DFT results

r2SCAN predicts that C2 Ge1 N4 (Pn-3m) (remark: doubtful: two programs disagree under PBEsol) has an E$_f$ of 0.24 eV per atom.
HSE06 gives Ba2 O6 Se1 Sr1 (Fm-3m) an E$_f$ of -2.18 eV per atom.
MACE-MPA-0 (machine-learned potential) predicts that P4 Ru1 Si4 (P1) has an E$_f$ of -0.32 eV per atom.
SevenNet-l3i5 (machine-learned potential) gives Al4 Cu3 Pd1 Zr4 (P2/m) an E$_f$ of -0.51 eV per atom.
HSE06 predicts that Ba1 Co2 O6 (P-31m) has an E$_f$ of -1.10 eV per atom.
optB88-vdW predicts that GaInS2 (R-3m) has an E$_f$ of -0.62 eV per atom.
BLYP predicts that Ag3 Al2 Au1 La2 Mg2 (C2) (remark: doubtful: it includes the strain energy of another functional's geometry) has an E$_f$ of -0.47 eV per atom.
HSE06 predicts that B1 Ga2 N1 Sb2 (Imm2) has an E$_f$ of 0.18 eV per atom.
r2SCAN gives In4PAs2Sb (P-4m2) an E$_f$ of -0.32 eV per atom.
PBEsol gives Ag1 Al1 Ga4 Se8 (P-42m) an E$_f$ of -0.56 eV per atom.
r²SCAN+D3(BJ)-ATM predicts that Ag2 Bi2 K3 Rb1 (Pm) has an E$_f$ of -0.41 eV per atom.
HSE06 predicts that C1 Sn11 (P3m1) has an E$_f$ of 0.38 eV per atom.
HSE06 predicts that Hf3MoN (Pm-3m) (remark: doubtful: it includes the strain energy of another functional's geometry) has an E$_f$ of -0.66 eV per atom.
AM05 gives Al1 In4 P4 Sb1 (R3m) (remark: doubtful: it includes the strain energy of another functional's geometry) an E$_f$ of -0.20 eV per atom.
r²SCAN+D3(BJ)-ATM gives Ag2 Sn1 Te4 Zn1 (I-42m) an E$_f$ of -0.23 eV per atom.
r2SCAN predicts that Ca1 Pt1 Sn1 (P4/nmm) has an E$_f$ of -0.82 eV per atom.
In the lab, HfSi (Pnma) shows a formation enthalpy of -142 kJ/mol (298 K). LDA predicts that FeB-type hafnium monosilicide (Pnma) (remark: doubtful: it includes the strain energy of another functional's geometry) has an E$_f$ of -0.89 eV per atom.
TPSS gives ordered Si$_{0.5}$Ge$_{0.125}$Sn$_{0.375}$ (Cmm2) (remark: doubtful: it includes the strain energy of another functional's geometry) an E$_f$ of 0.15 eV per atom.
LDA gives Ti1 Zn1 Zr1 (I4mm) an E$_f$ of -0.15 eV per atom.
vdW-DF2 gives Mo2 S5 Se1 W1 (P3m1) an E$_f$ of -0.84 eV per atom.
r2SCAN gives Co2 Ge1 La1 Si1 (I4mm) an E$_f$ of -0.59 eV per atom.
r2SCAN gives InGaTe5 (I-4) an E$_f$ of -0.31 eV per atom.
r2SCAN gives Ag3 Cd1 Pt6 (Pm) an E$_f$ of -0.10 eV per atom.
vdW-DF2 gives Nb3Rh (Pm-3n) (remark: doubtful: it includes the strain energy of another functional's geometry) an E$_f$ of -0.19 eV per atom.
PET-MAD-S 1.6 (machine-learned potential) gives rhenium triboride (ReB$_3$) (R-3m) an E$_f$ of -0.13 eV per atom.
PET-OMat-S (machine-learned potential) gives TaNbWMo (P4mm) an E$_f$ of -0.10 eV per atom.
r2SCAN predicts that Hg2 S1 Se1 Te2 Zn2 (Pm) has an E$_f$ of -0.42 eV per atom.
vdW-DF2 predicts that Ba2 Bi2 Sr1 (P-3m1) has an E$_f$ of -0.96 eV per atom.
PBEsol gives MnAu4 (I4/m) an E$_f$ of -0.06 eV per atom.
PBEsol gives Nb1 Pd4 (I4/m) an E$_f$ of -0.38 eV per atom.
optB88-vdW predicts that Cd1 Hg1 Te4 Zn2 (Pm) (remark: doubtful: it includes the strain energy of another functional's geometry) has an E$_f$ of -0.33 eV per atom.
LDA gives Ca1 Ge1 Zn3 (I4mm) (remark: doubtful: it includes the strain energy of another functional's geometry) an E$_f$ of -0.35 eV per atom.